DFT results

With PBEsol on HSE06 geometries, we obtain for a pair made of a C-for-O substitution and a La-for-Hf substitution in HZO (space group Pc) (polar orthorhombic phase, Hf and Zr in alternate (001) planes, charge 0, spin 1/2, on the O site with 2 Hf and 2 Zr at a mean 2.19 Å, about C1 symmetry, nucleus: Zr with 7 O at 2.00 to 2.58 Å and 1 C at 2.15 Å, 2.15 Å from the atom with the most spin) (remark: this charge is never the stable one; the isotropic part is numerically unsure by about 3 MHz; the isotropic part lacks core polarization) an a_iso(⁹¹Zr) of 8.56 MHz. Calculations on a pair made of a Ti-for-Zr substitution and the O vacancy in monoclinic zirconia (space group P2_1/c) (charge +1, spin 1/2, on the O site with 3 Zr at a mean 2.09 Å, about C1 symmetry, nucleus: Zr with 7 O at 2.07 to 2.31 Å, 3.34 Å from the atom with the most spin) with DD-PBE0 on HSE06 geometries (remark: hardly checked against measurements for such a metal; the isotropic part is numerically unsure by about 3 MHz; the isotropic part lacks core polarization) yield an a_iso(⁹¹Zr) of -6.24 MHz.